Calculations on Cd2MgZnS2Se2 (Fmm2) with PBE yield a lattice constant a of 8.294 Å, a lattice constant b of 8.362 Å, a lattice constant c of 11.78 Å, a density of 4.364 g/cm³, a mean distance to the nearest neighbour of 2.474 Å and a shortest distance from Se to its first shell of neighbours of 2.485 Å.